Task: estimate the DFT-r2SCAN result for Ni₅Cu₅Zn₂ in C2/m, No. 12.
Answer: g(EF) 0.52 per eV per atom

Task: estimate the r2SCAN+rVV10 result for SrZrBi in P4/nmm, No. 129.
Answer: N(EF) including spin-orbit coupling 0.33 per eV per atom

Q: What does r2SCAN+rVV10 give for La₄RhSe₂S in P2/m, No. 10?
A: The imaginary dielectric function ε2 (interband only) at 0.5 eV is 32, the imaginary dielectric function ε2 (interband only) at 0.75 eV is 20, the imaginary dielectric function ε2 (interband only) at 1 eV is 11, the imaginary dielectric function ε2 (interband only) at 1.25 eV is 7.3, the imaginary dielectric function ε2 (interband only) at 1.5 eV is 7.7 and the imaginary dielectric function ε2 (interband only) at 2 eV is 6.4.

Task: estimate the r2SCAN+U shifted to the HSE06 gap result for Li5CrF8 in Cmmm.
Answer: na(589 nm) 1.43, refractive index nb at 589 nm 1.43 and n (E ∥ c, λ = 589 nm) 1.45

Task: estimate the r2SCAN+rVV10 shifted to the HSE06 gap result for Li₂AgBr₂Cl in Cmc2₁, No. 36.
Answer: na(589 nm) 1.77, refractive index nb at 589 nm 1.76 and n (E ∥ c, λ = 589 nm) 1.77

Task: estimate the DFT-r2SCAN result for WFeNi₂ in I4̄m2, No. 119.
Answer: imaginary dielectric function ε2 (interband only) at 3 eV 31 and imaginary dielectric function ε2 (interband only) at 5 eV 11

Q: What does DFT-r2SCAN give for Rb2Na2OsO6 in C2/m?
A: The magnitude of CQ(Na) is 2.56 MHz and the highest nuclear quadrupole resonance frequency of sodium is 1.28 MHz.

Task: estimate the DFT-r2SCAN result for MgPtO₂ in Cmmm, No. 65.
Answer: Js 0.024 T and spin polarization at the Fermi level -33 %

Q: What does DFT-r2SCAN give for Ba₈Au₂P in C2/m, No. 12?
A: The n(Ba 5p) per atom summed over filled states is 6.0, the centre of gravity of the occupied Ba 5p states with respect to the Fermi energy is -14.63 eV, the n(Au 5d) per atom summed over filled states is 9.9, the centre of gravity of the occupied Au 5d states with respect to the Fermi energy is -4.66 eV, the n(P 3p) per atom summed over filled states is 5.0 and the centre of gravity of the occupied P 3p states with respect to the Fermi energy is -2.15 eV.

Q: What does DFT-HSE06 give for KCe₂Br₈ in P1̄, No. 2?
A: The magnitude of the largest Ce magnetic moment within atomic spheres is 0.88 μ_B and the magnitude of the largest Br magnetic moment within atomic spheres is 0.16 μ_B.

Q: What does DFT-r2SCAN give for VPdSi in Pnma, No. 62?
A: The highest spin moment in any atom-centred sphere is 1.90 μ_B and the energy change from the most favourable altermagnetic order to the most favourable competing order is -112 meV per magnetic atom.

Q: What does DFT-r2SCAN give for Ba₂AlF₇ in C2/c, No. 15?
A: The formation energy is -4.04 eV atom⁻¹.

Q: What does r2SCAN+rVV10 give for Cs2PbCd2S4 in C2/m?
A: The CBM effective mass is 0.55 mₑ.

Task: estimate the r2SCAN+rVV10 result for K3Pr2DyTe6 in C2/m (remark: 4f levels left out).
Answer: energy above hull (E_hull) 3 meV/atom, ρ 5.03 g/cm³ and SOC-corrected formation energy -1.651 eV atom⁻¹

Q: What does DFT-r2SCAN give for Pd₈AlGe₂ in C2/m, No. 12?
A: The unscreened intraband plasma energy is 4.80 eV, the smallest principal Drude plasma energy ħω_p is 4.27 eV, the plasmonic quality factor −ε1/ε2 at 633 nm is 0.20, the percentage of solar radiation absorbed by an opaque slab is 38 %, the luminous transmittance T_lum for a 10 nm thin film is 27 % and the hyperbolic spectral bandwidth Δ(ħω) is 0.00 eV.

Q: What does DFT-r2SCAN give for Cu₂Si in Cmmm, No. 65?
A: The Re εr at 633 nm wavelength is -13 and the ε″(633 nm) is 17.

Task: estimate the DFT-r2SCAN result for CsAgGeF₆ in P312, No. 149.
Answer: energy above hull (E_hull) 23 meV/atom, cohesion energy 3.92 eV atom⁻¹ and ρ 3.93 g/cm³

Task: estimate the r2SCAN+rVV10 result for CrO3 in Amm2.
Answer: effective electron mass in the a direction 0.91 mₑ, effective electron mass in the b direction 2.6 mₑ and electron m* (∥ c) 6.7 mₑ

Task: estimate the r2SCAN+rVV10 result for C₇H₆N₂S in P2₁/m, No. 11.
Answer: average net Bader charge per C atom 0.21 e, average net Bader charge per H atom 0.21 e, average net Bader charge per N atom -1.33 e and average net Bader charge per S atom -0.08 e

Task: estimate the r2SCAN shifted to the HSE06 gap result for YbMgH4 in Cmc21.
Answer: long-wavelength refractive index 2.43, electronic contribution to the dielectric constant 5.88, index of refraction n for 589 nm light 3.58, birefringence Δn at long wavelengths 0.046, birefringence Δn at 589 nm 0.356 and E_onset (direct absorption, α = 1/μm) 2.06 eV

Task: estimate the r2SCAN shifted to the HSE06 gap result for SrBi₇Ti₆O₂₄ in P1, No. 1.
Answer: refractive index at 589 nm in a direction 35° from the b axis 2.52, real part of the refractive index at 589 nm with the electric field 44° off the a axis 2.64 and real part of the refractive index at 589 nm with the electric field 46° off the a axis 2.74

Q: What does DFT-r2SCAN give for Sc7Au2Te2 in Imm2?
A: The perceptual lightness L* is 71, the CIELAB a* is 3, the CIELAB b* is 8 and the C*ab is 8.

Task: estimate the DFT-r2SCAN result for GdLuCu₂O₂Te₂ in P4mm, No. 99.
Answer: CBM effective mass 2.10 mₑ

Q: What does DFT-r2SCAN give for Ba₃In₂WO₉ in P3̄m1, No. 164?
A: The formation energy is -2.61 eV atom⁻¹.